DFT results

We ran r2SCAN+rVV10 on an SnS-type monolayer of SnGeSSe (Ge and S above, Sn and Se below) (uniform polarization reversal at fixed lattice, s is the path length over all atoms) (remark: not checked against measurements) and found that its energy at s = 1.6 Å relative to the initial state is 188.5 meV per 4-atom cell, its energy at s = 1.78 Å relative to the initial state is 58.7 meV per 4-atom cell and its energy at s = 1.99 Å relative to the initial state is 0.0 meV per 4-atom cell.